As1 B5 N3 P1 (space group Imm2, orthorhombic) was studied in mBEEF, where its average electron effective mass equals 0.34 m_e.
Cd1 Hf1 N2 (space group I4_1/amd, tetragonal) was studied in DFT-LDA, where its average electron effective mass equals 0.23 m_e.
Within HISS, Fr2CuAgSO3 (space group Cm) is found to have an average electron effective mass of 1.08 m_e.
Within r2SCAN+D3(BJ), Br5 Ga1 H2 (space group P1, triclinic) is found to have an average electron effective mass of 0.76 m_e.
Within HISS, Al2 Ga1 N6 Sc3 (space group P3m1, trigonal) is found to have an average electron effective mass of 0.31 m_e.
Cu1 La1 O2 (space group P6_3/mmc, hexagonal) was studied in r2SCAN meta-GGA, where its average electron effective mass equals 0.86 m_e.
Within HLE17, Ba2 F2 Se1 (space group I4/mmm, tetragonal) is found to have an average electron effective mass of 1.07 m_e.
Ca1 Cu2 S1 Se3 Sn1 (space group Cm, monoclinic) was studied in vdW-DF, where its average electron effective mass equals 0.16 m_e.